When amorphous ScSi (melt-quenched) is calculated with PBEsol (remark: a learned potential made the glass), the shortest distance from Sc to the nearest Sc is 2.61 Å, the shortest distance from Sc to the nearest Si is 2.45 Å and the shortest distance from Si to the nearest Si is 2.28 Å.

We ran PBEsol on randomly distributed Al_Sc substitutional defects in scandium trialuminide (Al₃Sc) (Pm3̄m) (concentration 23% on the scandium sublattice, 5.8 per 100 sites overall) and found that its shortest distance from Sc to the nearest Sc is 3.98 Å, its shortest distance from Sc to the nearest Al is 2.83 Å and its shortest distance from Al to the nearest Al is 2.80 Å.